formula, symmetry, case, functional, result
MgCu2Zn, Cmmm, on the lattice of MgPd2Zn, r²SCAN, "electronic DOS in a window of about ±0.2 eV centered on the Fermi energy 0.284 states/eV per atom; average electron speed at the Fermi level 11.17 10⁵ m/s; Drude ħω_p (rms average over x, y and z) 8.671 eV; directionally averaged resistivity–mean free path product 8.403 10⁻¹⁶ Ω m²"
Ni2Cu2Sn, I4mm, -, HSE06, electronic DOS in a window of about ±0.2 eV centered on the Fermi energy 0.360 states/eV per atom; elastic stiffness coefficient c11 124.8 GPa; elastic stiffness coefficient c12 141.5 GPa; elastic stiffness coefficient c13 129.8 GPa; elastic stiffness coefficient c33 169.9 GPa; elastic stiffness coefficient c44 55.98 GPa
Mg₄AuZr, P6/mmm, -, r²SCAN, electronic DOS in a window of about ±0.2 eV centered on the Fermi energy 0.431 states/eV per atom
Ca2Pd2Zn, Immm, -, optB88-vdW, electronic DOS in a window of about ±0.2 eV centered on the Fermi energy 0.396 states/eV per atom
NiRu₂, I4/mmm, -, r2SCAN-L, electronic DOS in a window of about ±0.2 eV centered on the Fermi energy 1.235 states/eV per atom; average electron speed at the Fermi level 3.701 10⁵ m/s
Pt₂Nb, Immm, uniaxial [010] strain of +3%, PBEsol, "electronic DOS in a window of about ±0.2 eV centered on the Fermi energy 0.529 states/eV per atom; average electron speed at the Fermi level 6.402 10⁵ m/s; energy difference ΔE with respect to the unstrained lattice 10.22 meV per atom; σ (uniaxial, tension positive) 7.187 GPa"
PdTa₃, Pm3̄n, -, r²SCAN, electronic DOS in a window of about ±0.2 eV centered on the Fermi energy 0.993 states/eV per atom
D022 Ni₃Ta, I4/mmm, -3.6% isotropic strain within the (001) plane, WC, electronic DOS in a window of about ±0.2 eV centered on the Fermi energy 0.373 states/eV per atom; average electron speed at the Fermi level 4.457 10⁵ m/s
Mo₂Ta₂CN, P3̄m1, -, r2SCAN+SOC, electronic DOS in a window of about ±0.2 eV centered on the Fermi energy 0.546 states/eV per atom
cobalt disilicide, I4/mcm, external pressure of 3 GPa, PBEsol, electronic DOS in a window of about ±0.2 eV centered on the Fermi energy 0.337 states/eV per atom
Y₄AsP₂Se, P2/m, +0.75% isotropic strain within the (001) plane, HSE06, electronic DOS in a window of about ±0.2 eV centered on the Fermi energy 0.199 states/eV per atom; energy difference ΔE with respect to the unstrained lattice 1.325 meV per atom; mean biaxial stress (tension positive) 1.223 GPa
Ti₃Sc, Cmcm, -, HSE06, electronic DOS in a window of about ±0.2 eV centered on the Fermi energy 0.521 states/eV per atom